Simulation summary

YCu<sub>3</sub>Ga<sub>2</sub> (space group P6<sub>3</sub>/mmc)
functional: r2SCAN+rVV10
ΔH<sub>f</sub>: -0.38 eV/atom

RhAuCu<sub>2</sub> (space group P4/mmm)
functional: PET-OMAD-S (machine-learned potential)
ΔH<sub>f</sub>: 0.05 eV/atom

Sr<sub>3</sub>Zn<sub>6</sub>Ga<sub>3</sub>Pb<sub>2</sub>Ge (space group Fmm2)
functional: PET-OMAD-S (machine-learned potential)
ΔH<sub>f</sub>: -0.33 eV/atom

In<sub>2</sub>GaTe<sub>2</sub>Se (space group Imm2)
functional: MS-PBEl
remark: doubtful: it includes the strain energy of another functional's geometry
ΔH<sub>f</sub>: -0.26 eV/atom